{"formula": "Sr4GaBi (0 0 1)", "sg": "C2/c, No. 15", "case": "12.3 Å thin film", "xc": "DFT-r2SCAN", "electron affinity [eV]": 2.45}
{"formula": "ordered Ga0.5Al0.5As0.5Sb0.5 (0 1 0)", "sg": "Pmm2, No. 25", "case": "10.5 Å thin film", "xc": "r²SCAN+D3(BJ)-ATM", "electron affinity [eV]": 4.20}
{"formula": "SrOs2O6 (10-11)", "sg": "P-31m, No. 162", "case": "3.4 Å thin film", "xc": "DFT-r2SCAN", "electron affinity [eV]": 4.27}
{"formula": "ZrTeS4", "case": "Se substituting for S (next to 2 Te and 1 Zr) in a sheet, 1 in 48", "xc": "DFT (LDA)", "remark": "doubtful: the cells may differ in a second way, such as a distortion that only some of them made, so their differences needn't come from the stated change", "electron affinity [eV]": 5.08}